Calculated properties

NaRhF6 (Fm-3m), oxygen replacing fluorine, x_O = 16.7%
functional: r²SCAN
spin polarisation near the Fermi level: 27.87 %
net spin moment of the cell: 3 μB
largest spin moment on one atom: 1.171 μB